First-principles data

Q: What does DFT (r2SCAN) give for a Ga atom (bonded to 4 O; 3.74 Å from the defect) at interstitial H (charge -1; as H on metal; nearest metals Ga at 1.6 Å, Ga at 2.5 Å, Ga at 3.0 Å, Ga at 3.2 Å and Ga at 3.3 Å) in amorphous Ga₂O₃ (remark: not checked against measurements; a learned potential made the glass; usually not the lowest form at this charge; includes a lasting rearrangement of the glass; without the cell's charged background, about 0.2 eV higher per unit of positive charge; with the core hole its sign may differ)?
A: The Ga 1s binding energy shift in the initial-state approximation, relative to the Ga mean in the pristine film is -0.15 eV and the change in the atom's initial-state Ga 1s binding energy on introducing the defect is 0.08 eV.

Task: estimate the DFT (r2SCAN) result for a Ga atom (bonded to 4 O; 3.74 Å from the defect) at an O vacancy holding one H (charge +1; as H on metal; the missing O was bonded to 3 Ga; nearest metals Ga at 1.8 Å, Ga at 2.1 Å, Ga at 2.9 Å, Ga at 3.1 Å and Ga at 3.7 Å) in amorphous Ga-Zn-O with Ga:Zn = 5:1 (remark: not checked against measurements; a learned potential made the glass; includes a lasting rearrangement of the glass; without the cell's charged background, about 0.2 eV higher per unit of positive charge; with the core hole its sign may differ).
Answer: Ga 1s binding energy shift in the initial-state approximation, relative to the Ga mean in the pristine film -0.36 eV and change in the atom's initial-state Ga 1s binding energy on introducing the defect -0.19 eV

Task: estimate the DFT (r2SCAN) result for a Ga atom (bonded to 4 O; 3.84 Å from the defect) at interstitial H (charge +1; as a hydroxyl; nearest metals Ga at 2.5 Å, Ga at 2.6 Å, In at 2.7 Å, Ga at 3.2 Å and Ga at 3.4 Å) in amorphous In-Ga-O with In:Ga = 1:5 (remark: not checked against measurements; a learned potential made the glass; includes a lasting rearrangement of the glass; without the cell's charged background, about 0.2 eV higher per unit of positive charge; with the core hole its sign may differ).
Answer: Ga 1s binding energy shift in the initial-state approximation, relative to the Ga mean in the pristine film -0.48 eV and change in the atom's initial-state Ga 1s binding energy on introducing the defect -0.21 eV

Task: estimate the DFT (r2SCAN) result for a Ga atom (bonded to 4 O; to 5 O without the defect; 2.49 Å from the defect) at interstitial H (charge -1; as a hydroxyl; nearest metals Ga at 2.3 Å, Ga at 2.5 Å, Ga at 2.5 Å, Ga at 2.6 Å and In at 3.0 Å) in amorphous In-Ga-O with In:Ga = 1:2 (remark: not checked against measurements; a learned potential made the glass; metals trap two of the electrons, and in HSE06 such forms are almost never as stable as charge +1; includes a lasting rearrangement of the glass; without the cell's charged background, about 0.2 eV higher per unit of positive charge; with the core hole its sign may differ).
Answer: Ga 1s binding energy shift in the initial-state approximation, relative to the Ga mean in the pristine film 0.19 eV and change in the atom's initial-state Ga 1s binding energy on introducing the defect 0.24 eV

Task: estimate the DFT (r2SCAN) result for a Ga atom (bonded to 4 O; to 5 O without the defect; 2.79 Å from the defect) at an O vacancy (charge +2; the missing O was bonded to 2 In and 1 Ga; nearest metals In at 2.1 Å, In at 2.4 Å, Ga at 2.8 Å, Ga at 3.1 Å and Zn at 3.3 Å) in amorphous In-Ga-Zn-O (In:Ga:Zn = 2:3:1) (remark: not checked against measurements; a learned potential made the glass; includes a lasting rearrangement of the glass; without the cell's charged background, about 0.2 eV higher per unit of positive charge; with the core hole its sign may differ).
Answer: Ga 1s binding energy shift in the initial-state approximation, relative to the Ga mean in the pristine film -0.07 eV and change in the atom's initial-state Ga 1s binding energy on introducing the defect -0.29 eV